At the GGA-PBEsol level, a Mg<sub>i</sub> center in β-silicon carbide (charge +2) shows an isotropic on-site force constant of Mg of 28.9 eV/Å².